Calculated properties

When the zinc fluoride (100) (P42/mnm)/tin dioxide (110) (P42/mnm) heterointerface, fit 4 is calculated with r2SCAN+rVV10 with HSE06 band edges, the band offset VBM(ZnF2) − VBM(SnO2) is -1.00 eV and the band offset CBM(ZnF2) − CBM(SnO2) is 2.30 eV.
When the lithium oxide (111) (Fm-3m)/boron nitride (0001) (P63/mmc) heterointerface is calculated with r2SCAN+rVV10 with HSE06 band edges, the band offset VBM(Li2O) − VBM(BN) is 1.55 eV and the band offset CBM(Li2O) − CBM(BN) is 2.70 eV.
We ran r2SCAN+rVV10 with HSE06 band edges on F-43m ScPdSb(110) on Fd-3m ZnRh2O4(110) and found that its band offset VBM(ScPdSb) − VBM(ZnRh2O4) is 1.91 eV and its band offset CBM(ScPdSb) − CBM(ZnRh2O4) is -0.626 eV.
When the lithium cyanamide (101) (I4/mmm)/calcium metaantimonate (10-11) (P-31m) heterointerface is calculated with r2SCAN+rVV10 with HSE06 band edges, the band offset VBM(Li2CN2) − VBM(CaSb2O6) is 2.25 eV and the band offset CBM(Li2CN2) − CBM(CaSb2O6) is 2.37 eV.